Calculated properties

Crystal & Symmetry & Method & Result \\
\hline
SnRh$_4$Y$_2$Ge$_3$ & P-4m2 & DFT (r2SCAN) & absorptive part of the interband relative permittivity at 3 eV 9.8; absorptive part of the interband relative permittivity at 5 eV 7.1 \\
La3Si & Cmcm & DFT (r2SCAN) & elastic modulus c$_{11}$ 70.4 GPa; elastic modulus c$_{12}$ 19.9 GPa; elastic modulus c$_{13}$ 23.8 GPa; elastic modulus c$_{22}$ 42.9 GPa; elastic modulus c$_{23}$ 25.6 GPa; elastic modulus c$_{33}$ 62.9 GPa \\
La3InTe6 & Cmc21 & r2SCAN+rVV10 & ratio of bulk modulus to shear modulus 2.21; compressional wave velocity 3.27 km/s; v$_t$ 1.74 km/s; Debye sound velocity v$_D$ 1.94 km/s; θ$_{Debye}$ 174 K; minimum lattice thermal conductivity 0.34 W m⁻¹ K⁻¹ \\
La4FeGa3O12 & P-1 & r2SCAN+U & formation enthalpy -3.0 eV atom⁻¹ \\